Calculations on Sc4WRu5 (No. 123) with r²SCAN+SOC (remark: doubtful: it includes the strain energy of another functional's geometry) yield a formation energy of -0.50 eV per atom.
With EAM (force field), we obtain for Co2Ni5Pd (No. 6) a Hill shear modulus of 68.31 GPa, a polycrystalline Young's modulus (Hill) of 181.1 GPa, a largest normal-mode wavenumber at the simulation cell's Brillouin-zone center of 309.5 cm^-1, a mixing energy relative to CoNi3 and CoPd3 in the R-3m structure of 31.52 meV atom⁻¹, a Poisson's ratio (Hill) of 0.326 and a longitudinal wave velocity of the polycrystalline aggregate of 5.330 km/s.
With PBEsol+DMFT, we obtain for a Pb substitutional on Ru in B2 TiRu (No. 221) (25% Pb doping) a largest paramagnetic-state d-shell local moment at long times of 0.162 μB and a maximum instantaneous local moment of a d shell of 1.607 μB.
Calculations on the (110) surface of NbCoGe (F-43m) (14.0 Å film) with r²SCAN yield an electron affinity of 4.17 eV.